1. As2CaCo2 (No. 139): r2SCAN 1D u_rms(Ca) at 0 K 0.051 angstrom, 1D u_rms(Co) at 0 K 0.042 angstrom, 1D u_rms(As) at 0 K 0.039 angstrom
2. SrCd2P2 (P-3m1): r2SCAN 1D u_rms(Sr) at 0 K 0.043 angstrom, 1D u_rms(Cd) at 0 K 0.043 angstrom, 1D u_rms(P) at 0 K 0.051 angstrom
3. GaSbO4 (gallium antimonate) (No. 65): r2SCAN 1D u_rms(Ga) at 0 K 0.035 angstrom, 1D u_rms(Sb) at 0 K 0.028 angstrom, 1D u_rms(O) at 0 K 0.052 angstrom
4. RbY2CuS4 (Cmcm): r2SCAN 1D u_rms(Rb) at 0 K 0.049 angstrom, 1D u_rms(Y) at 0 K 0.040 angstrom, 1D u_rms(Cu) at 0 K 0.051 angstrom, 1D u_rms(S) at 0 K 0.052 angstrom
5. Cu6GeMoS8 (P63mc): r2SCAN 1D u_rms(Cu) at 0 K 0.050 angstrom, 1D u_rms(Ge) at 0 K 0.040 angstrom, 1D u_rms(Mo) at 0 K 0.035 angstrom, 1D u_rms(S) at 0 K 0.049 angstrom
6. Mn2VSe4 (C2/m): r2SCAN 1D u_rms(Mn) at 0 K 0.048 angstrom, 1D u_rms(V) at 0 K 0.047 angstrom, 1D u_rms(Se) at 0 K 0.043 angstrom
7. graphite (carbon) (No. 194): r²SCAN+rVV10 1D u_rms(C) at 0 K 0.050 angstrom
8. Sr5Ag2O8 (I4/mmm): r2SCAN 1D u_rms(Ag) at 0 K 0.034 angstrom, 1D u_rms(Sr) at 0 K 0.041 angstrom, 1D u_rms(O) at 0 K 0.059 angstrom
9. AgBr2Cs (No. 63): r²SCAN+rVV10 1D u_rms(Cs) at 0 K 0.052 angstrom, 1D u_rms(Ag) at 0 K 0.056 angstrom, 1D u_rms(Br) at 0 K 0.055 angstrom
10. Na2HPO3 (disodium hydrogen phosphite) (No. 14): r2SCAN 1D u_rms(Na) at 0 K 0.068 angstrom, 1D u_rms(H) at 0 K 0.132 angstrom, 1D u_rms(P) at 0 K 0.048 angstrom, 1D u_rms(O) at 0 K 0.067 angstrom
11. spinel Er2MgSe4: r²SCAN+rVV10 1D u_rms(Er) at 0 K 0.036 angstrom, 1D u_rms(Mg) at 0 K 0.059 angstrom, 1D u_rms(Se) at 0 K 0.043 angstrom
12. BaBiGaO4 (No. 11): r2SCAN 1D u_rms(Ba) at 0 K 0.041 angstrom, 1D u_rms(Bi) at 0 K 0.036 angstrom, 1D u_rms(Ga) at 0 K 0.041 angstrom, 1D u_rms(O) at 0 K 0.067 angstrom